DFT results

formula, space group, method, result, measured
C10H18CuN6S2, "P-1, #2", r²SCAN+rVV10 shifted to the HSE06 gap, index of refraction at 589 nm along a principal axis tilted 21° from a 1.66; 589 nm refractive index along an indicatrix axis inclined at 25° to b 2.10; RI at 589 nm (30° from the c axis) 2.66, -
C16H18N2O3, "P2_1, #4", r²SCAN+rVV10, n(N 2p) per atom summed over filled states 3.8; VBM-referenced center of mass of the occupied N 2p partial DOS -5.97 eV, -
TlCuBr5, "C2/c, #15", r²SCAN+U+rVV10, mean atomic volume 32.1 Å³/atom, -
GaPO4, I-4, r²SCAN shifted to the HSE06 gap, photon energy at which the direct absorption coefficient reaches 1 μm⁻¹ 7.56 eV; calculated blueshift of the absorption onset from the bandgap 0.74 eV; photon energy at which the direct absorption coefficient reaches 10 μm⁻¹ 8.16 eV; absorption coefficient at 589 nm from direct transitions 0.00 per μm; ideal solar cell efficiency for a 0.5 μm thick absorber with direct absorption only 0.0 %, -
MgGeIrO6, P-31c, r2SCAN meta-GGA, density-of-states mass of conduction electrons 2.3 m₀; effective density of states in the conduction band at room temperature 8.6e+19 cm^-3; gap to the next-higher conduction band in the same spin channel 0.00 eV; hole effective mass 3.1 m₀; hole density-of-states effective mass 5.0 m₀; 300 K effective density of valence-band states NV 2.8e+20 cm^-3, -
Ag2ZnCl5, "C2/c, #15", HSE06 hybrid DFT, calculated bandgap energy 0.00 eV, -
Nb11Co4Ir9, Cmmm, r2SCAN meta-GGA, formation energy per atom -0.45 eV/atom, -
NiTiSnS3, "P2_1/m, #11", r2SCAN meta-GGA, "calculated band-gap deformation potential dE_g/d ln V 0.77 eV; calculated direct band gap deformation potential ∂Eg,dir/∂ln V 0.78 eV", -
Ga2Sn2Se5, "Pna2_1, #33", r²SCAN+rVV10, density-of-states mass of conduction electrons 1.3 m₀; effective density of states in the conduction band at room temperature 3.7e+19 cm^-3; energy offset of the second conduction band from the first 0.00 eV; hole effective mass 0.54 m₀; hole density-of-states effective mass 0.87 m₀; 300 K effective density of valence-band states NV 2e+19 cm^-3, -
Sr3Ca5Mn8O23, "Pm, #6", r²SCAN+U, average atomic basin volume of strontium from Bader analysis 15.0 Å3; average atomic basin volume of calcium from Bader analysis 11.3 Å3; average atomic basin volume of manganese from Bader analysis 7.2 Å3; average atomic basin volume of oxygen from Bader analysis 11.9 Å3, -
Cs2BeTiTe4, Fddd, r²SCAN+rVV10, average atomic basin volume of cesium from Bader analysis 40.9 Å3; average atomic basin volume of beryllium from Bader analysis 3.3 Å3; average atomic basin volume of titanium from Bader analysis 12.3 Å3; average atomic basin volume of tellurium from Bader analysis 52.6 Å3, -
RbGd(SO4)2·H2O, "P2_1/c, #14", HSE06 hybrid DFT, calculated lowest direct bandgap 7.40 eV, -
Nb5B2S2, "Cmce, #64", r2SCAN meta-GGA, mean atomic volume 13.9 Å³/atom, -
ScVRu2, "P4/mmm, #123", r2SCAN meta-GGA, stiffness matrix element C11 394 GPa; stiffness matrix element C12 111 GPa; stiffness matrix element C13 120 GPa; stiffness matrix element C33 334 GPa; stiffness matrix element C44 85.0 GPa; stiffness matrix element C66 79.0 GPa, -
U2Cu4As5, I4/mmm, r2SCAN meta-GGA, mean atomic volume 17.9 Å³/atom, -
Ca(H2PO2)2, C2/c, r²SCAN+rVV10, distance between the nearest hydrogen and phosphorus atoms 1.41 angstrom; distance between the nearest phosphorus and oxygen atoms 1.50 angstrom; distance between the nearest calcium and oxygen atoms 2.27 angstrom, -
ordered Cs0.6Rb0.4I, "C2/m, #12", r²SCAN+rVV10 shifted to the HSE06 gap, photon energy at which the direct absorption coefficient reaches 1 μm⁻¹ 4.96 eV; calculated blueshift of the absorption onset from the bandgap 0.02 eV; photon energy at which the direct absorption coefficient reaches 10 μm⁻¹ 5.48 eV; absorption coefficient at 589 nm from direct transitions 0.00 per μm; ideal solar cell efficiency for a 0.5 μm thick absorber with direct absorption only 0.0 %, -
ZnMnTe2, "P-4m2, #115", r²SCAN+rVV10, "unsigned on-site spin magnetic moment (Mn, w/ SOC) 4.30 μB", -
Bi3FeO6, "Cmc2_1, #36", r²SCAN+U, "slope of Eg versus pressure -8.3 meV/GPa; calculated band-gap deformation potential dE_g/d ln V 0.41 eV; calculated direct band gap deformation potential ∂Eg,dir/∂ln V -0.23 eV; fractional change in magnetic moment per fractional change in volume 0.01; modulus of hydrostatic compression 49.9 GPa", -
WO3, Pm-3m, r2SCAN meta-GGA, average electron effective mass 0.28 m₀, "WO3 (P21/c): electron mass 0.9 m_e (298 K, approximate value)"
TmMn2, "P6_3/mmc, #194", r2SCAN meta-GGA, average atomic basin volume of thulium from Bader analysis 17.4 Å3; average atomic basin volume of manganese from Bader analysis 20.1 Å3, -
Li2MnSnCl6, "R3, #146", r²SCAN+U, n(Mn 3d) per atom summed over filled states 5.2; VBM-referenced center of mass of the occupied Mn 3d partial DOS -3.30 eV; n(Sn 5s) per atom summed over filled states 1.9; VBM-referenced center of mass of the occupied Sn 5s partial DOS -4.53 eV; n(Sn 5p) per atom summed over filled states 1.3; n(Cl 3p) per atom summed over filled states 5.6, -
TaTe2, "R-3m, #166", r²SCAN+rVV10, average atomic basin volume of tantalum from Bader analysis 15.7 Å3; average atomic basin volume of tellurium from Bader analysis 33.6 Å3, -
CaPd9Bi2, "P4/mmm, #123", r2SCAN meta-GGA, ρ × λ (worst axis) 34.3 ×10⁻¹⁶ Ω m², -